The Si vacancy at the 90° Shockley partial in Si (Fd-3m) (Burgers vector 1/6⟨112⟩, line along ⟨110⟩, glide plane (111), core structure: glide set, with the single-period reconstruction, one defect per 15.4 Å of line) was studied in dielectric-dependent r2SCAN hybrid on r2SCAN geometries (remark: the same calculation in r2SCAN missed its lab check), where its binding energy to the dislocation (positive if they attract, charge 0) equals 2.70 eV.